DFT results

When the first-order saddle point on the gas-phase protolysis pathway from SiH(CH3)2(NH2) + NH3 to SiH(CH3)(NH2)2 + CH4 (singlet PES) is calculated with ωB97X-D3(BJ), the length of the breaking Si–C bond is 2.38 Å, the Mayer bond order of the scissile silicon–carbon bond is 0.51, the length of the breaking H–N bond is 1.17 Å, the Mayer bond order of the scissile hydrogen–nitrogen bond is 0.57, the r_Si–N (forming bond) is 1.88 Å and the Mayer's bond order for the nascent silicon-nitrogen bond is 0.69.